DFT results

We ran DFT-LDA on wurtzite Zn0.67Mg0.33O with tin substituted on 4.17% of cation sites and a compensating cation-vacancy concentration of 4.17% of cation sites (fully relaxed, one Zn28Mg16Sn2O48 SQS, uniform switching through the layered hexagonal (P6_3/mmc) structure) (remark: not checked against measurements) and found that its switching barrier is 20.7 meV per formula unit, its energy of the reversed state relative to the start, with the dopants left in place is -1.7 meV per formula unit and its spontaneous polarization (half the charge switched along c) is 70.2 μC/cm².
When the reaction Sc(OiPr)2* + F* → Sc vacancy + ScF(OiPr)2(g) at a top Sc atom (originally bonded to 5 F) on ScF3(100), fivefold site (surface unit cell of 1.62 nm²) is calculated with HSE06-D3(BJ)//r2SCAN+rVV10 (remark: not checked against measurements; a state may be metastable; includes a rearrangement of the surface; the vacancy's form may be peculiar to r2SCAN+rVV10), the desorption energy of the etch product is 5.98 eV.
When the aqueous conversion of [Ti(H2PO4)(H3PO4)(OH)(H2O)3]²⁺ (octahedral, singlet, ligand bound by 2 phosphoryl O, protonated at phosphoryl O ×5) to [Ti(H3PO4)2(OH)2(H2O)2]²⁺ (octahedral, singlet, ligand bound by 2 phosphoryl O, protonated at phosphoryl O ×6) (balanced by liquid water; ligand, in any protonation state: phosphate) is calculated with r2SCAN-D4/SMD//B3LYP-D4 with no outer waters (remark: not checked against measurements), the standard Gibbs energy change at 25 °C is 16.2 kJ/mol.
We ran r2SCAN on HSE06 geometries on an Au atom occupying an Al lattice site (AuAl) in alpha-Al2O3 [R-3c, rhombohedral] (charge +1, spin 1/2, about C1 symmetry, nucleus: O with 3 Al at 1.84 to 2.00 Å and 1 Au at 2.16 Å, 2.16 Å from the atom with the most spin) and found that its net spin on the atom (in its Voronoi cell) is 0.223 electrons.
When the transition state of the gas-phase ligand exchange SnH2(CH3)2 + SiH4 → SnH3(CH3) + SiH3CH3 (singlet path) is calculated with ωB97X-D3(BJ), the Sn-C distance (breaking bond) is 2.53 Å, the Sn-C Mayer bond order (breaking bond) is 0.39, the Si-H distance (breaking bond) is 1.59 Å, the Si-H Mayer bond order (breaking bond) is 0.56, the Sn-H distance (forming bond) is 1.91 Å and the Sn-H Mayer bond order (forming bond) is 0.34.
When an N atom (bonded to 6 Ti at 2.06 to 2.16 Å; 3.0 Å from the defect's centre; 1.1 Å into the electrode from the electrode's outer plane that the polarization points towards) at Cl on O's site (1.5 Å into the orthorhombic Hf0.5Zr0.5O2 from the electrode's outer plane that the polarization points towards) in a stack of orthorhombic-phase Hf0.5Zr0.5O2 with TiN(111) top and bottom electrodes and 5.6 O atoms added per nm² is calculated with r2SCAN meta-GGA (remark: one small model of the interface; the oxide has a head-to-head domain wall), the Bader charge of N (ground state) is -1.84 e.
We ran HSE06 hybrid DFT on an Ir atom occupying a Ti lattice site (IrTi) in antiferrodistortive SrTiO3 (charge +2, spin 3/2, about C1 symmetry, nucleus: Sr with 12 O at 2.66 to 2.83 Å, 3.37 Å from the atom with the most spin) (remark: some of the distortion may be the host's own; the isotropic part lacks core polarization) and found that its principal ⁸⁷Sr hyperfine value (smallest in size) is -0.73 MHz, its principal ⁸⁷Sr hyperfine value (middle in size) is -0.73 MHz and its principal ⁸⁷Sr hyperfine value (largest in size) is -1.24 MHz.
We ran optB88-vdW on rev-vdW-DF2 geometries on an ordered monolayer of the thiol C10H5F17S (R-SH → RS* + ½ H2, R = 1H,1H,2H,2H-perfluorodecyl) on clean Pt(111) (molecules packed at 3.75 per nm², 1 to a cell) (remark: not checked against measurements; noisy by about 0.05 eV) and found that its work function of the uncoated surface is 5.98 eV.
When a vacant In site close to the coherent, pseudomorphic In0.5Ga0.5As/InP(001) interface (In0.5Ga0.5As side of interface 1, depth 8.1 Å, 4 As first neighbours) is calculated with HSE06 hybrid DFT (remark: one site in one model; one charge is only metastable; the defect moves or rebonds away from this site; not converged with the cell's size; this method missed its lab check; includes rebonding), the vertical level above valence band of In0.5Ga0.5As (charge +2 to +1) is 0.43 eV, the relaxation energy after the vertical transition (charge +2 to +1) is 0.63 eV and the mass-weighted displacement ΔQ between the charge states (+2/+1) is 11.7 amu^½ Å.
When gaseous CoCp(PF3) (name: (cyclopentadienyl)(trifluorophosphine)cobalt) is calculated with ωB97M-V//ωB97X-D3(BJ) (remark: not checked against measurements; a ground state's spin is unsure), the adiabatic ionization energy is 7.20 eV.
When In on Hf's site in Hf [P63/mmc] is calculated with optB86b-vdW on r2SCAN geometries (remark: not checked against measurements), the solution energy (against bulk In) is -0.35 eV.
When the reaction OH* + NH3 → NH2* + H2O (surface group's replacement) on bixbyite In2O3(111) with a bridging hydroxyl coverage of 3.4 OH/nm² (surface cell area 1.78 nm²) is calculated with transition-state theory on RPBE//r2SCAN+rVV10 (remark: not checked against measurements; the barrier may be largely the molecule's release from another site), the log10 of the rate of crossing the barrier in s⁻¹ (from the gas at 1 Torr, per free site, 200 °C) is -3.7, the log10 of the rate of crossing the barrier in s⁻¹ (from the gas at 1 Torr, per free site, 300 °C) is -2.7, the log10 of the rate of crossing the barrier in s⁻¹ (from the gas at 1 Torr, per free site, 400 °C) is -2.0, the log10 of the rate constant of crossing the barrier in s⁻¹ (from the adsorbed state, 100 °C) is 0.0, the log10 of the rate constant of crossing the barrier in s⁻¹ (from the adsorbed state, 200 °C) is 2.7 and the log10 of the rate constant of crossing the barrier in s⁻¹ (from the adsorbed state, 300 °C) is 4.4.
We ran RPBE on an individual Ni adatom on Co(0001) at +1.5% (tensile) in-plane biaxial strain and found that its distance to the nearest Co atom (at its lowest site) is 2.32 Å, its height above the clean surface's outermost atom (at its lowest site) is 1.76 Å, its Bader charge (at its lowest site) is -0.06 e, its magnitude of its Hirshfeld spin moment (at its lowest site) is 0.96 μB and its energy in the hcp hollow less that in the fcc hollow is -0.115 eV.
We ran rev-vdW-DF2 on CH2CH2OH on the (0001) surface of ruthenium precovered with 5.9 CH3 species per nm² (1.02 nm² surface supercell) (remark: this method missed its lab check on clean surfaces) and found that its formation energy (against CH4(g), H2O(g) and H2(g)) is 1.53 eV and its change in adsorption energy from the clean surface (positive if weaker) is 0.34 eV.
When the elementary step C2H6* → 2CH3* on the Ir(100) surface is calculated with RPBE//rev-vdW-DF2 (remark: only an estimate, as no saddle converged; the reactant is unbound in this method, so this means little), the activation barrier from the adsorbed reactant is 1.73 eV.
We ran r2SCAN meta-GGA on zincblende Al0.67Sc0.33N containing substitutional Hf (2.08 at.%, cation basis) and C (2.08 at.%, anion basis) (unstressed, disorder represented by a single Al31Sc16HfCN47 quasirandom cell) (remark: not checked against measurements) and found that its energy relative to the wurtzite phase is 109.6 meV per formula unit.